tetragonal Pb2TaSnO6 (No. 123), at the lattice parameters of Ca2TaSnO6; LAK; DOS within ~0.2 eV of E_F 0.443 states/eV per atom
hexagonal HfNbN2 (No. 187), +1.5% equibiaxial strain in (0001), other strain components zero; TPSS; DOS within ~0.2 eV of E_F 0.385 states/eV per atom; avg. Fermi velocity v_F 4.320 10⁵ m/s